First-principles data

r2SCAN on r2SCAN+rVV10 geometries run on vitreous As2Se3, one NH3 molecule, bottleneck of one cell, d(center–nearest atom) = 1.48 Å in the unperturbed host, guest–host d_min = 2.31 Å for H···Se (remark: not checked against measurements; a learned potential made the glass; one of the path's saddles is unconfirmed, so the barrier may be too low; a lower path may be missing) finished: percolation barrier for permeation through the glass, measured from the free gas = 0.82 eV, percolation barrier for diffusion through the glass, measured from the deepest site = 1.12 eV
PBE0-D3(BJ) on r2SCAN+rVV10 geometries run on amorphous SnO2, one Kr atom, at one cell's bottleneck, in a ring of 6 Sn and 6 O atoms, centred 1.59 Å from the nearest atom of the undisturbed glass, closest contact Kr to O 2.48 Å (remark: not checked against measurements; a learned potential made the glass; bonds of the glass change; a lower path may be missing) finished: percolation barrier for permeation through the glass, measured from the free gas = 6.26 eV, percolation barrier for diffusion through the glass, measured from the deepest site = 4.17 eV
rev-vdW-DF2 on r2SCAN+rVV10 geometries run on amorphous HfAl2O5, one triplet O2 molecule, at one cell's bottleneck, in a ring of 4 Al, 1 Hf and 5 O atoms, centred 1.74 Å from the nearest atom of the undisturbed glass, closest contact O to O 2.27 Å (remark: not checked against measurements; a learned potential made the glass; the search can miss sites where the gas takes an electron or reacts; for the intact gas, which may also react with the glass) finished: percolation barrier for permeation through the glass, measured from the free gas = 3.20 eV, percolation barrier for diffusion through the glass, measured from the deepest site = 1.78 eV